First-principles data

formula & theory & remark & log10 of the upper-bound rate coefficient in s⁻¹ (300 °C, 100 Pa N2 buffer gas) \\
\hline
gas-phase reaction CH3NH2 → CH2NH2 + H & a collision-limit estimate on CCSD(T)//PBE0-D3(BJ) with Lindemann falloff & not checked against measurements & -19.4 \\
gas-phase reaction Al(N(CH3)2)2(MeCp) → Al(N(CH3)2)(MeCp) + N(CH3)2 & a collision-limit estimate on ωB97M-V//PBE0-D3(BJ) with Lindemann falloff & not checked against measurements & -12.9 \\
gas-phase reaction NbF4 → NbF3 + F & a collision-limit estimate on ωB97M(2)//PBE0-D3(BJ) with Lindemann falloff & not checked against measurements; a ground state's spin is unsure & -33.1 \\
gas-phase reaction CH3C(CH2)CCH → CH2C(CH2)CCH + H & a collision-limit estimate on ωB97M(2)//PBE0-D3(BJ) with Lindemann falloff & not checked against measurements & -18.0 \\
the gas-phase reaction Hf(CH3O)(MeCp)2(CH3) → Hf(CH3O)(MeCp)(CH3) + MeCp & a collision-limit estimate on ωB97M-V//PBE0-D3(BJ) with Lindemann falloff & not checked against measurements & -14.1 \\
gas-phase reaction Ti(CH3)Cl3 → Ti(CH3)Cl2 + Cl & a collision-limit estimate on PBE0-D3(BJ) with Lindemann falloff & not checked against measurements & -19.4 \\
gas-phase reaction TiBr4 → TiBr3 + Br & a collision-limit estimate on PBE0-D3(BJ) with Lindemann falloff & not checked against measurements & -11.6 \\
gas-phase reaction CH3NHCN → CH3 + NHCN & a collision-limit estimate on PBE0-D3(BJ) with Lindemann falloff & not checked against measurements & -11.0 \\